Ta3TiC4, (11-20) film, about 8 Å thick ({110} on the underlying cubic axes), with V for the outermost Ta; hybrid DFT (HSE06); work function: 4.26 eV
TaMo₂S₃Se₃ in Cm, freestanding sheet, number of layers: 1; DFT-LDA (remark: doubtful); work function: 5.78 eV
Ir2Pt, (010) film, about 12 Å thick; vdW-DF-cx; work function: 5.82 eV
Nb₅Pt₄Cu in P4/mmm, (110)-oriented surface, film thickness 5.9 Å; DFT (PBEsol); work function: 4.40 eV
Sc₂NiAl in P4/mmm, (110)-oriented surface, film thickness 11.3 Å; DFT-LDA; work function: 3.94 eV
Fe₆Co in R-3, (11-20)-oriented surface, film thickness 5.2 Å; DFT (PBEsol); work function: 4.48 eV
SrNi₂Ge₂ in I4/mmm, (101)-oriented surface, film thickness 15.3 Å; hybrid DFT (HSE06); work function: 4.26 eV
Zr5Rh4Cu in P4/mmm, (110) surface, 7.0 Å film; DFT (PBEsol); work function: 3.92 eV
LaAu₂GaSi in P4/nmm, (100)-oriented surface, film thickness 6.5 Å; DFT (PBEsol); work function: 3.89 eV
Pd₂InGa in P6₃/mmc, (11-20)-oriented surface, film thickness 8.3 Å; optPBE-vdW; work function: 4.63 eV
YPt2Sn in P63/mmc, (10-10) surface, 7.8 Å film; HISS; work function: 3.81 eV
NbMo2Al8 in C2/m, (100) surface, 13.6 Å film; r2SCAN+D3(BJ)-ATM+SOC; work function: 3.86 eV
Fe4CoAl, (110) film, about 8 Å thick; AM05; work function: 4.61 eV
MgSc₃Ru₂ in P4/mmm, (110)-oriented surface, film thickness 9.1 Å; optPBE-vdW; work function: 4.00 eV
NbIrCuAl in F-43m, (110)-oriented surface, film thickness 6.5 Å; DFT-LDA; work function: 4.58 eV
HfTiGe4 in Amm2, (010) surface, 3.7 Å film; vdW-DF2; work function: 4.61 eV
ScNiC₂, (100) surface slab, ca. 8 Å thick, outermost nickel exchanged for copper; HISS; work function: 4.15 eV
Sr2AgBi in Fm-3m, (110) surface, 5.6 Å film; TM; work function: 2.96 eV
Sc2AsSb in P4/mmm, (110) surface, 8.4 Å film; rMS-RPBEl; work function: 3.92 eV
MgSc2N in P63/mmc, (11-20) surface, 6.4 Å film; DFT (r2SCAN); work function: 3.16 eV
MoMnGaC in P-3m1, (11-20) surface, 4.4 Å film; HSE12 (remark: doubtful); work function: 4.10 eV
RuSn in Pm-3m, (110)-oriented surface, film thickness 9.0 Å; optB88-vdW; work function: 4.86 eV
Hf₃TaMn₄ in P4/mmm, (110)-oriented surface, film thickness 4.4 Å; DFT (r2SCAN) (remark: doubtful); work function: 4.27 eV
Ta3WMo2 in P4/mmm, (110) surface, 9.0 Å film; hybrid DFT (HSE06); work function: 4.81 eV